Compound	Symmetry	Theory	Result
K4Ba3PaO8	C2/m	r²SCAN	energy above hull 69 meV/atom; cohesive energy 4.90 eV/atom; density 4.87 g/cm³; formation energy with spin-orbit coupling -2.497 eV/atom
Ca6InO8	Fm-3m	r²SCAN	electrons per atom (filled shells, In 5s) 0.7; band centre from the Fermi level (filled shells, In 5s) -5.34 eV; electrons per atom (filled shells, In 5p) 0.8; band centre from the Fermi level (filled shells, In 5p) -2.62 eV; electrons per atom (filled shells, O 2p) 5.3; band centre from the Fermi level (filled shells, O 2p) -1.37 eV
tetragonal BaMnZnP	P4/nmm, No. 129	r²SCAN+rVV10	resistivity times mean free path along worst axis 72.7 ×10⁻¹⁶ Ω m²
1T-Sc2CCl2	P-3m1	r²SCAN+rVV10 shifted to the HSE06 gap	calculated onset above band gap 0.38 eV; onset of direct absorption at 10 per μm 2.05 eV; efficiency of an ideal solar cell 0.5 μm thick by direct absorption 17.5 %